At the LAK on r2SCAN geometries level, an O atom (bonded to 2 In and 2 Zn; 3.35 Å from the defect) at an O vacancy (charge +2; the missing O was bonded to 1 Ga and 2 Zn; nearest metals Ga at 2.0 Å, Zn at 2.1 Å, Zn at 2.7 Å, Ga at 3.1 Å and Ga at 3.1 Å) in InGaZnO₄ quenched into the amorphous state at 3 K ps⁻¹ (remark: such values missed their lab check; a learned potential made the glass; the structure isn't a minimum in HSE06; includes a lasting rearrangement of the glass) shows a ¹⁷O QCC (C_Q) of -2.15 MHz.
According to HSE06 on r2SCAN geometries, an O atom (bonded to 2 Ga and 1 Zn; 3.08 Å from the defect) at an O vacancy holding one H (charge +1; as H on metal; the missing O was bonded to 2 In and 1 Ga; nearest metals Ga at 1.8 Å, In at 2.1 Å, In at 2.2 Å, Ga at 3.1 Å and Ga at 3.2 Å) in a-In–Ga–Zn–O with cation ratio In:Ga:Zn = 1:3:2 (remark: such values missed their lab check; a learned potential made the glass) has a ¹⁷O QCC (C_Q) of 6.06 MHz.